We ran r2SCAN + T-matrix and Boltzmann transport on the point defect Nb_Si in zinc-blende Ge0.5Si0.5 (F-43m, No. 216) (ordered approximant, q = -1 defect with 2 unpaired e⁻, 1E20 defects/cc, free-carrier scattering not included) (remark: this method missed its lab check on dopants that give free carriers; leaves out scattering by the defect's spin or reorientation; the real, disordered material conducts heat much less well) and found that its mean inverse phonon lifetime at 0.5 THz from defect-induced force-constant changes alone is 0.029 ns⁻¹, its mean inverse phonon lifetime at 1 THz from defect-induced force-constant changes alone is 0.52 ns⁻¹, its mean inverse phonon lifetime at 1.5 THz from defect-induced force-constant changes alone is 3.4 ns⁻¹, its mean inverse phonon lifetime at 2 THz from defect-induced force-constant changes alone is 20 ns⁻¹, its mean inverse phonon lifetime at 3 THz from defect-induced force-constant changes alone is 140 ns⁻¹ and its mean inverse phonon lifetime at 4 THz from defect-induced force-constant changes alone is 75 ns⁻¹.

When an MIM capacitor of t-phase (P42/nmc) ZrO2 (100) with its Ti-terminated TiN(111) top and bottom electrodes shorted (8 cation planes thick, clamped to the polar phase's lattice, pseudocubic indices, fourfold axis in the plane along the polar phase's long axis, rock-salt TiN strained to fit the film, abrupt single-domain model) is calculated with r2SCAN+rVV10 (remark: not checked against measurements; a band edge is near the Fermi level in r2SCAN+rVV10, so carriers may spill into the film), the abs(E_z) in the film is 0.0 MV/cm.